Computed values

TmMg$_{3}$ (P6$_{3}$/mmc, hexagonal), non-spin-polarized | r²SCAN | ρ$_{calc}$: 4.10 g cm⁻³ | electronic density of states at the Fermi level N(E$_{F}$): 0.858 per eV per atom
CuAl$_{2}$PN$_{4}$ (P$\bar{4}$2m, tetragonal) | r2SCANh | formation energy per atom: -0.93 eV atom⁻¹
NaB$_{2}$AsO$_{6}$ (P1, triclinic) | r²SCAN | ρ$_{calc}$: 3.13 g cm⁻³ | decomposition energy (negative if stable): 34 meV/atom | cohesive energy E$_{c}$: 5.41 eV atom⁻¹
K$_{3}$V$_{4}$F$_{13}$ (I4/mmm, tetragonal) | r2SCAN+U | volume: 13.1 Å3/atom
CaMnS$_{2}$ (R$\bar{3}$m, rhombohedral) | r²SCAN | largest local moment: 4.43 Bohr magnetons | magnetization: 0.00 T | E(lowest non-FM order) − E(FM): -8 meV per magnetic atom
CsZnAs (P$\bar{6}$m2, hexagonal) | r2SCAN+rVV10 | ρ$_{calc}$: 5.05 g cm⁻³ | cohesive energy E$_{c}$: 2.42 eV atom⁻¹
LiRh$_{3}$NbO$_{8}$ (R$\bar{3}$m, rhombohedral) | r²SCAN | volume: 11.7 Å3/atom
CsRbO (Pnma, orthorhombic) | HSE | computed minimum direct band gap: 2.61 eV